Simulation summary

Within HSE06, an O vacancy with added N near the interface of Al2O3 on In0.5Ga0.5As(110) (0.3 Å into the amorphous Al2O3 from interface 1, the upper (110) face of In0.5Ga0.5As against Al2O3) (remark: one site in one model; includes a wider rearrangement of the stack; not checked against measurements) is found to have an Eb(N) at constant q = 0 (vs. free N atom, Eb > 0 means bound) of 5.55 eV, a binding energy relative to an isolated N atom (positive if bound) with the Fermi level at the valence band maximum of In₀.₅Ga₀.₅As of 5.55 eV, an energy gain on capture of a neutral N atom from vacuum (Fermi level at the centre of the In₀.₅Ga₀.₅As gap, positive if exothermic) of 5.55 eV and a N removal energy referenced to the free atom at EF = Ev + Eg of In₀.₅Ga₀.₅As (positive if bound) of 5.55 eV.
Within HSE06+D3(BJ), an O vacancy with added N near the interface of amorphous Al2O3 on monolayer MoS2 (1.5 Å into the amorphous Al2O3 from interface 1) (remark: one site in one model; includes a wider rearrangement of the stack; a lower structure may be missing; its depth differs with its charge; not checked against measurements) is found to have an Eb (>0 bound, free N atom reference) at midgap EF in ML MoS₂ of 2.50 eV.
Within HSE06, an O vacancy with added N near the Al₂O₃/Ga-terminated GaAs(001) interface (0.1 Å into the amorphous Al2O3 from interface 1, the upper cation-terminated (001) face of GaAs against Al2O3) (remark: one site in one model; not checked against measurements) is found to have an Eb(N) at constant q = -1 (vs. free N atom, Eb > 0 means bound) of 7.07 eV.
Within HISS, V_O + N near the interface of amorphous Al₂O₃ on single-layer WSe₂ (a-Al₂O₃ side of interface 1, d = 1.7 Å) (remark: one site in one model; not checked against measurements) is found to have an Eb(N) at constant q = +1 (vs. free N atom, Eb > 0 means bound) of 4.28 eV, an Eb(N) at constant q = 0 (vs. free N atom, Eb > 0 means bound) of 4.48 eV, an Eb (>0 bound, free N atom reference) at midgap EF in ML WSe₂ of 5.51 eV and an Eb relative to an isolated N atom (positive if bound), EF at the conduction-band minimum of monolayer WSe₂ of 6.42 eV.